DFT results

Compound  Space group  Case  Functional  Zr-N bond length (most elongated or least shortened bond) under a compressive strain of 10% [angstrom]  Zr-N bond length (most elongated or least shortened bond) under a compressive strain of 12% [angstrom]  Zr-N bond length (most elongated or least shortened bond) under a compressive strain of 14% [angstrom]  Zr-N bond length (most elongated or least shortened bond) under a compressive strain of 16% [angstrom]  Zr-N bond length (most elongated or least shortened bond) under a compressive strain of 18% [angstrom]  Zr-N bond length (most elongated or least shortened bond) under a compressive strain of 20% [angstrom]
ZrN  Fm$\bar{3}$m, cubic  under [111] uniaxial compressive stress  r²SCAN  2.269  2.268  2.267  2.268  2.271  2.277